First-principles data

When the reaction HF(g) → F(surface) + 1/2 H2(g) on F-covered HfN(100) at a coverage of 14.7 F atoms/nm², starting from the clean surface (0.81 nm² cell) is calculated with rev-vdW-DF2//r2SCAN+rVV10 (remark: not checked against measurements; a rebuilt layer, which a real surface needn't reach; r2SCAN+rVV10's magnetism here may be an artefact), the mean reaction energy (from zero up to this coverage) is -1.93 eV.

When the reaction InMe2* → InMe* + Me* (further dissociation; following InMe3 → InMe2* + Me*; the grafted In is bonded to two O of the surface) on pristine wurtzite ZnO(10-10) (1.34 nm² cell) is calculated with transition-state theory on r2SCAN+rVV10 (remark: not checked against measurements), the log10 of the rate constant of crossing the barrier in s⁻¹ (100 °C) is 3.1, the log10 of the rate constant of crossing the barrier in s⁻¹ (200 °C) is 5.3, the log10 of the rate constant of crossing the barrier in s⁻¹ (300 °C) is 6.8 and the log10 of the rate constant of crossing the barrier in s⁻¹ (400 °C) is 7.8.

We ran ωB97X-D3(BJ) on the gas-phase insertion TaH3Cp2 + SiH2 → TaH2(SiH3)Cp2 and found that its reaction entropy at 298 K and 1 bar is -155.0 J/(mol K) and its zero-point contribution to the reaction enthalpy is 18.0 kJ/mol.

We ran rev-vdW-DF2 on r2SCAN+rVV10 geometries on the reaction Ti-O + CH3OH → Ti-OCH3 + H-O of one molecule with one Ti-O bond in amorphous TiO2 network (at one 1.84 Å bond picked for a low transition state, with the attacked Ti bonded to 6 O, and the leaving O to 2 Ti at an angle of 101° to the bond) (remark: barely checked against measurements; a learned potential made the glass; other bonds change too; probably about 0.2 eV too low, to judge by coupled cluster on molecules; the search is unsure in glasses with a metal; includes a lasting rearrangement of the glass) and found that its transition-state energy (relative to the free gas and the empty glass) is 0.46 eV.

We ran r²SCAN on an O atom (bonded to 1 In, 1 Ga and 2 Zn; 3.69 Å from the defect) at interstitial H (charge -1; as H on metal; nearest metals Zn at 1.6 Å, In at 1.9 Å, Zn at 2.4 Å, Zn at 2.5 Å and Ga at 2.9 Å) in amorphous In-Ga-Zn-O (In:Ga:Zn = 2:1:3) (remark: not checked against measurements; a learned potential made the glass; usually not the lowest form at this charge; without the cell's charged background, about 0.2 eV higher per unit of positive charge; with the core hole its sign may differ) and found that its initial-state O 1s binding-energy shift (relative to its element's mean in the defect-free film) is 0.49 eV and its initial-state O 1s binding-energy shift (relative to the same atom without the defect) is -0.05 eV.

When the etch step (*NH)2(*O)SiF + HF(g) → (*NH)(*O)SiF2 + *NH2 (HF breaking the Si-N back bond) on a-Si2N2O slab carrying 1.7 NH2, 3.4 OH and 3.4 NH per nm² of surface (at the Si that starts bonded to F at 1.59, O at 1.64, N at 1.69 and N at 1.71 Å, whose 1.71 Å bond breaks, 1.18 nm² cell) is calculated with HSE06-D3(BJ)//r2SCAN+rVV10 (remark: r2SCAN+rVV10 missed its lab check on barriers; a higher saddle may lie on the way; its edge-sharing tetrahedra may be unusually reactive; one patch of a glass that a learned potential made; one site of one small amorphous model; the surface is metastable, as it has a lower form), the activation barrier (from the adsorbed state) is 1.31 eV.

When Hf on Ga's site next to Zn on Ga's site in β-Ga2O3 (C2/m) (charge +1, spin 1/2, on the Ga site with 4 O at a mean 1.84 Å and the Ga site with 6 O at a mean 2.00 Å, about C1 symmetry, nucleus: O with 3 Ga at 1.87 to 2.03 Å, 2.38 Å from the atom with the most spin) is calculated with HSE, the net p spin on the atom (in its PAW sphere) is 0.225 electrons.

We ran HSE on tin at the hafnium position adjacent to tungsten at the hafnium position (SnHf–WHf) in baddeleyite-type hafnium dioxide (charge -2, spin 1, about C1 symmetry, nucleus: O with 1 W at 1.99 Å, 1 Hf at 2.04 Å and 1 Sn at 2.28 Å, 1.99 Å from the atom with the most spin) (remark: the sign means little, as η is near 1) and found that its quadrupole coupling eQVzz/h of ¹⁷O is -2.41 MHz and its field-gradient asymmetry η is 0.97.

We ran harmonic transition-state theory on optB88-vdW//rev-vdW-DF2 on the reaction Al(CH3)3* + RuCl2(CO)3* → Al(CH3)3Cl* + RuCl(CO)3* on Al/Ru-terminated RuAl(110) (remark: the same calculation in rev-vdW-DF2 missed its lab check on barriers; only an estimate, as no saddle converged) and found that its log10 of the forward rate constant in s⁻¹ (200 °C, per site at unit coverages) is -26.1, its log10 of the forward rate constant in s⁻¹ (300 °C, per site at unit coverages) is -19.1, its log10 of the forward rate constant in s⁻¹ (400 °C, per site at unit coverages) is -14.2 and its log10 of the backward rate constant in s⁻¹ (300 °C, per site at unit coverages) is -19.3.

We ran r2SCAN+rVV10 on a neutral In atom on Si's site in clean silicon (001) 2×1 surface under an equibiaxial in-plane strain of −3.0% (2.22 nm² cell) (remark: this method missed its lab check; includes a rearrangement of the surface; may include the trapping of the dopant's carrier) and found that its segregation energy from the ninth atomic layer to the fourth atomic layer (under a dimer row) (negative if favourable) is -0.44 eV.

We ran HISS on an N dangling bond backed by two Si in which Se replaces the N, near the interface of Si2N2O on Si(001) (0.4 Å into the amorphous Si2N2O from interface 1) (remark: one site in one model; not checked against measurements) and found that its passivation reaction energy (negative if exothermic) exchanging atoms with trigonal Se and N2 molecules (Fermi level at mid-gap of Si) is 1.32 eV.

We ran DD-RSH-CAM on carbon in an interstitial position (C_{i}) in cubic ordered Ga0.25Al0.75P (P-43m, cubic) (an ordered alloy) (remark: a lower state may be missing; this method missed its lab check) and found that its transition level above valence band (-1/-2) is 2.13 eV and its transition level below conduction band (-1/-2) is 0.33 eV.

We ran r2SCAN on r2SCAN+rVV10 geometries on an isolated slab of 6 cation layers cleaved from bulk rutile GeO2 (P42/mnm) along the (110) plane (2×1 cell, bare, doped with 2 Sc for Ge and 1 O vacancy per 36 Å² cell, dopants in the second cation layer) (remark: not checked against measurements) and found that its solution energy (taking up bixbyite Sc2O3 and giving off rutile GeO2) is 1.277 eV per Sc and its change on doping in the vacuum-level step (face near the dopants minus far face) is -2.15 eV.

We ran PW6B95-D3(BJ)//ωB97X-D3(BJ) on the exchange reaction Ti(CH3)Cl3(g) + SiH(CH3)3(g) → TiHCl3(g) + Si(CH3)4(g) (remark: not checked against measurements) and found that its activation enthalpy at 298 K (from separated reactants, singlet path) is 106.1 kJ/mol.

We ran PBEsol at r2SCAN's lattice on chlorine at the tellurium position adjacent to phosphorus at the tellurium position (ClTe–PTe) in cadmium telluride (CdTe) (charge 0, Cs symmetry, local vibrational mode: the 2nd highest of 4) and found that its harmonic wavenumber (64-site cell, one k-point) is 297 cm-1.

We ran rev-vdW-DF2 on the reaction Al(N(CH3)2)(iPr-amd)* → Al(iPr-amd)* + N(CH3)2* on Al-terminated NiAl(100) (iPr-amd: N,N'-diisopropylacetamidinate) and found that its Al-N distance in the transition state (breaking bond) is 2.17 Å, its magnitude of the transition state's imaginary frequency (rigid slab) is 72 cm-1 and its zero-point correction to the forward barrier is -0.02 eV.

We ran PBEsol on r2SCAN geometries on interstitial H (1.5 Å into the orthorhombic Hf0.5Zr0.5O2 from the electrode's outer plane that the polarization points away from; nearest its centre are H at 0.0 Å, W at 1.8 Å and Zr at 2.1 Å) in a stack of orthorhombic Hf0.5Zr0.5O2 between W(001) electrodes (remark: atoms' shifts narrowly missed their lab check; one small model of the interface) and found that its initial-state O 1s binding-energy shift caused by the defect (one atom 3.5 Å from the defect's centre) is 0.04 eV, its initial-state W 4f binding-energy shift caused by the defect (one atom 3.6 Å from the defect's centre) is 0.01 eV, its initial-state Zr 3d binding-energy shift caused by the defect (one atom 3.8 Å from the defect's centre) is 0.01 eV and its initial-state W 4f binding-energy shift caused by the defect (one atom 4.0 Å from the defect's centre) is 0.02 eV.

When an interstitial H atom near the interface of a Si3N4 layer on Si(111) (5.8 Å into the Si from interface 1, bonded to 2 Si at charge +1, bonded to 1 Si at charge -1) is calculated with TASK (remark: one site in one model; shallow levels aren't counted), the stable charge with the Fermi level at the VBM of Si is 1 e and the stable charge with the Fermi level at the CBM of Si is -1 e.

When the aqueous cleavage of the Si-C bond of SiF3-CH=CH2 (a cluster model of a low-k film, as made or after a plasma) by water (3 further explicit waters, in pure water, associative path) is calculated with r2SCAN-D4/SMD//B3LYP-D4 (remark: this method missed its lab check), the Gibbs energy barrier at 25 °C (largest rise from the reactants or any minimum reached first) is 92.9 kJ/mol and the log10 of the Eyring rate per bond in s⁻¹ (25 °C, in pure water) is -3.5.

When zirconium at the indium position (ZrIn) in tetragonal ordered In0.5Al0.5P (P-4m2, tetragonal) is calculated with HSE (remark: less sure for a partly filled d or f shell; a lower state may be missing; a charge may not be stable; this method missed its lab check), the transition level above valence band (0/-1) is 2.26 eV and the transition level below conduction band (0/-1) is 0.01 eV.

When Ir_i in amorphous GeO2 (mean over cells' lowest sites) is calculated with r2SCAN+rVV10 on r2SCAN geometries (remark: not checked against measurements; a learned potential made the glass), the transition level above valence band (+3/+2) is 0.67 eV, the transition level above valence band (+2/+1) is 1.16 eV, the transition level above valence band (+1/0) is 2.17 eV and the transition level above valence band (0/-1) is 2.81 eV.

When the reaction Ti(NMe2)3* → Ti(NMe2)2* + NMe2* (further dissociation; following Ti(NMe2)4 → Ti(NMe2)3* + NMe2*; the grafted Ti is bonded to three Al of the surface) on bare Al(111) (1.10 nm² cell) is calculated with RPBE//r2SCAN+rVV10 (remark: not checked against measurements; a structure isn't fully relaxed), the reaction energy is 0.69 eV.

When the reaction Ir(C2H4)2(Cp)* → Ir(C2H4)(Cp)* + C2H4* on Ir(111) precovered with 3.7 NH per nm² (1.61 nm² cell) is calculated with rev-vdW-DF2 (remark: the layer has a lower arrangement that the search missed; the search may have missed a lower arrangement of the layer; a lower path, on which other bonds change too, may exist; DFT didn't follow the whole path), the Ir-C distance in the transition state (breaking bond) is 3.10 Å, the magnitude of the transition state's imaginary frequency (rigid slab) is 33 cm-1, the net Bader charge on the adsorbate in the transition state is -0.04 e and the zero-point correction to the forward barrier is -0.08 eV.

When the aqueous conversion of [GeF(H2O)2]⁺ (trigonal pyramidal, singlet) to [GeF(H2O)4]⁺ (square pyramidal, singlet) (balanced by liquid water) is calculated with r2SCAN-D4/SMD//B3LYP-D4 with no outer waters (remark: not checked against measurements), the standard Gibbs energy change at 25 °C is 16.4 kJ/mol.

When lead at the niobium position (PbNb) in ζ-niobia is calculated with r²SCAN, the Bader charge of the Pb atom (defect charge +1) is 2.26 e, the Bader charge of the Pb atom (defect charge -1) is 2.29 e and the Bader charge of the Pb atom (defect charge -3) is 1.50 e.

We ran HSE on molybdenum at the barium position (MoBa) in tetragonal perovskite barium titanium oxide (remark: the perfect host is probably unstable at 0 K) and found that its distance from the Mo atom to its nearest neighbour, O (charge +1) is 1.96 Å and its displacement of the Mo atom from the lattice site (charge +1) is 0.91 Å.

When the aqueous conversion of [La(HO2)2(OH)(H2O)3] (roughly dodecahedral, singlet, ligand bound by 2 O and 2 OH, protonated at coordinated O ×2) to [La(HO2)2(OH)(H2O)4] (dodecahedral, singlet, ligand bound by 2 O and 1 OH, protonated at O and coordinated O) (balanced by liquid water; ligand, in any protonation state: peroxide) is calculated with ωB97M-V/SMD//B3LYP-D4 with no outer waters (remark: not checked against measurements), the standard Gibbs energy change at 25 °C is 16.8 kJ/mol.

We ran r2SCAN+rVV10//rev-vdW-DF2 on SiH3Cl adsorbed on a silicon-terminated NbSi2(10-12) slab precovered with 16.3 fluorine atoms per nm² (1.53 nm² cell) (remark: the same calculation in rev-vdW-DF2 missed its lab check on clean surfaces; the surface itself rearranges; an adsorbed state may be short-lived; it may split as it lands; the layer has a lower arrangement that the search missed; may include a further rebuilding of the surface) and found that its adsorption energy (negative if bound) is -0.32 eV.

We ran r2SCAN+rVV10 on polar Pca2₁ HfO2 containing Lu on 6.25% of cation sites together with compensating O-site vacancies on 1.56% of O sites ((111) film at 0% biaxial strain, one quasi-random Hf30Lu2O63 cell, uniform polarization reversal with oxygen crossing the cation planes, through Pbcm) (remark: not checked against measurements) and found that its switching barrier is 169.9 meV per formula unit, its energy of the reversed state relative to the start, with the dopants left in place is 2.5 meV per formula unit, its spontaneous polarization (half the charge switched along c) is 67.2 μC/cm² and its spontaneous polarization (normal to the film) is 39.1 μC/cm².

We ran harmonic transition-state theory on RPBE//rev-vdW-DF2 on the reaction Co(iPr-amd)2* → Co(iPr-amd)* + iPr-amd* on Co/Si-terminated CoSi(100) (iPr-amd: N,N'-diisopropylacetamidinate) (remark: close to its periodic image, so may depend on the cell's size; may be bound too weakly, as this method favours another spin; no saddle was found on the path) and found that its log10 of the backward rate constant in s⁻¹ (300 °C, per site at unit coverages) is -0.7 and its log10 of the reaction probability per collision from the gas (300 °C) is -8.2.

We ran harmonic transition-state theory on RPBE//rev-vdW-DF2 on the reaction TiCpNCl3* → TiCpCl3* + N* on N/Ti-terminated TiN(100) (remark: an adsorbed state has a lower form, perhaps behind a barrier; no saddle was found on the path) and found that its log10 of the backward rate constant in s⁻¹ (300 °C, per site at unit coverages) is 5.4.

We ran PBEsol ΔSCF on r2SCAN geometries on substitutional gallium adjacent to nickel in an interstitial position (Ga_{Si}–Ni_{i}) in silicon (Si) (charge -1, atom: Si with 3 Si at 2.34 Å and 1 Ga at 2.39 Å, 2.4 Å from the defect) (remark: such values missed their lab check; one k-point can split like atoms by about 0.3 eV; the frozen core may make Si's shifts 10 to 20% too large) and found that its core-level Si 2p binding-energy shift (relative to the perfect crystal) is -0.66 eV.